First-principles data

InAlSSe (space group Pm) was studied in rVV10, where its electron band mass equals 0.15 m₀.
Zn3BiI3 (space group Pm) (lattice fixed to that of Zn3SbI3) was studied in PBEsol+U, where its calculated lowest direct band-gap energy E_dir equals 0.328 eV.
Within SCAN, MgNiP (space group P63/mmc) is found to have a DOS near E_F (about ±0.2 eV) of 0.505 states/eV per atom.
Within AM05, NbW3 (space group Immm) (P = 8 GPa) is found to have a volume of 15.5 Å3/atom.
Li2MgZnAs2 (space group P-4m2) was studied in BEEF-vdW, where its minimum optical phonon frequency ω_min at the Γ point (imaginary modes negative) equals -203.1 cm⁻¹.
Within PBEsol, BaVN2 (space group P4/nmm) is found to have a minimum optical phonon frequency ω_min at the Γ point (imaginary modes negative) of -107.0 cm⁻¹.
Within HSE06, ZrAgAl (space group P-6m2) (+0.75% axial strain in the [0001] direction) is found to have a volume of 18.7 Å3/atom.
Within PET-OMAD-S (machine-learned potential), LiVPd2 (space group P4/mmm) is found to have a formation energy of -0.31 eV atom⁻¹.